First-principles data

compound; symmetry; system; functional; remark; result
yttrium indium aluminum nitride (YInAl4N6); Cm; -; DFT (r2SCAN); -; hole effective mass (harmonic mean over directions) 1.333 m0
Ti2TaAl3; Pmmm; (110) surface, 4.6 Å film; optB86b-vdW; -; work function φ 4.7 eV
gallium aluminum nitride (GaAlN2); P3m1; (11-20) slab, 9.5 Å film; DFT (LDA); doubtful: it includes the strain energy of another functional's geometry; surface energy per unit area 2.2 J/m2
AsMg3Sb; Cmme; -; DFT (PBEsol); -; V/N 26 A^3/atom